crystal & space group & case & functional & result & lab value \\
\hline
orthorhombic Hg$_{2}$Zn$_{3}$S$_{2}$Te$_{3}$ & Imm2 & - & TASK & calculated minimum direct band gap 0.750 eV & - \\
monoclinic Ga$_{5}$P$_{3}$As$_{2}$(100) & C2 & 13.1 Å film & DFT-r2SCAN & calculated minimum direct band gap 1.411 eV & GaP0.6As0.4 (alloy, F-43m): smallest direct gap 2.16 eV (polycrystal, 1e+17 carriers per cm³, 300 K, electroreflectance) \\
trigonal SrSn$_{2}$Se$_{3}$(10$\bar{1}$0) & P$\bar{3}$m1 & 7.4 Å film & GW (G0W0@r2SCAN) & calculated minimum direct band gap 1.540 eV & - \\
NaCuC2 & P4/mmm & - & HISS & calculated minimum direct band gap 2.623 eV; reciprocal of the direction-averaged inverse hole effective mass 1.507 m_e & - \\
monoclinic SnGeIn$_{4}$Te$_{8}$ & C2/m & freestanding sheet, 2 layers & HISS & calculated minimum direct band gap 0.952 eV & - \\
rhombohedral InAsF$_{6}$(11$\bar{2}$0) & R$\bar{3}$ & 7.6 Å film & HISS+SOC & calculated minimum direct band gap 5.493 eV & - \\
Hg2ZnTe3 & P3m1 & - & DFT-HSE06 & calculated minimum direct band gap 0.423 eV & - \\
trigonal LiTl$_{2}$GaF$_{6}$(11$\bar{2}$0) & P$\bar{3}$m1 & 11.7 Å film & DFT (LDA) & calculated minimum direct band gap 4.772 eV & - \\
trigonal CsKNa$_{2}$Te$_{2}$(10$\bar{1}$0) & P$\bar{3}$m1 & 13.9 Å film & DFT-r2SCAN & calculated minimum direct band gap 1.677 eV & - \\
monoclinic InGaS$_{2}$ & Cm & - & HSE06+D3 & calculated minimum direct band gap 2.856 eV & - \\
trigonal SrAg$_{2}$Te$_{2}$(11$\bar{2}$0) & P$\bar{3}$m1 & 11.6 Å film & HISS & calculated minimum direct band gap 2.217 eV & - \\
trigonal Cd$_{6}$SSe$_{5}$ & P31m & - & DFT-HSE06 & calculated minimum direct band gap 1.613 eV & - \\
tetragonal potassium borohydride(001) & - & 9.8 Å film & DFT-HSE06 & calculated minimum direct band gap 6.922 eV & - \\
orthorhombic potassium monophosphide(100) & P2$_{1}$2$_{1}$2$_{1}$ & 6.0 Å film & HISS & calculated minimum direct band gap 1.618 eV & - \\
orthorhombic PbTe$_{2}$(010) & Pnnm & 11.8 Å film & DFT-HSE06 & calculated minimum direct band gap 0.380 eV & - \\
monoclinic Ga$_{4}$N$_{3}$As(010) & Cm & 8.4 Å film & HSEsol & calculated minimum direct band gap 1.451 eV & - \\
tetragonal gallium tantalate(100) & I4$_{1}$md & 9.8 Å film & HLE16 & calculated minimum direct band gap 2.037 eV & - \\
monoclinic AcLaS$_{4}$(010) & Cm & 10.3 Å film & HISS+SOC & calculated minimum direct band gap 3.486 eV & - \\
magnesium fluoride & - & film with its surfaces parallel to the (110) planes, about 10 Å thick, with Br for the outermost F & GW (G0W0@PBEsol) & calculated minimum direct band gap 4.464 eV & - \\
Cs3RbNa2As2 & P3m1 & (11-20) surface, 13.5 Å film & DFT-HSE06 & calculated minimum direct band gap 0.470 eV & - \\
tetragonal actinium oxybromide(100) & P4/nmm & 4.3 Å film & r2SCAN+D3(BJ)-ATM & calculated minimum direct band gap 4.848 eV & - \\
LiMgH3 & R-3 & (11-20) surface, 9.9 Å film & DFT-r2SCAN & calculated minimum direct band gap 4.053 eV & - \\
orthorhombic CdHgSSe(100) & Pmn2$_{1}$ & 8.5 Å film & DFT-HSE06 & calculated minimum direct band gap 2.027 eV & - \\
YAlN2 & Pna21 & - & DFT (LDA) & calculated minimum direct band gap 2.377 eV & - \\